First-principles data

ωB97M-V//r²SCAN+rVV10 gives atomic Cl adsorbed on α-cristobalite SiO2(101) with 4.9 single silanols per nm² (θ = 0.61 nm⁻²) (remark: the same calculation in r2SCAN+rVV10 missed its lab check) a binding energy to the surface (negative if bound) of -0.21 eV and an adsorption energy referenced to half a gas-phase Cl2 molecule of 1.04 eV. RPBE-D3//r²SCAN+rVV10 predicts that (benzene)(1,3-cyclohexadiene)ruthenium adsorbed on hydroxylated α-Al2O3(0001), with 15.3 bridging OH per nm² (molecularly adsorbed at 0.73 per nm²) (remark: not checked against measurements) has a binding energy to the surface (negative if bound) of -0.89 eV.